DFT results

When ZrNbTi2Ge4 (space group P2/m) (2:2 superlattice) is calculated with PBEsol, the average distance d_avg from Zr to the 12 nearest atoms is 2.930 Å and the average distance d_avg from Nb to the 12 nearest atoms is 2.895 Å.
We ran PBE on ZrTiNb2Si4 (space group Pmmm) (1:1 superlattice) and found that its average distance d_avg from Zr to the 12 nearest atoms is 2.893 Å.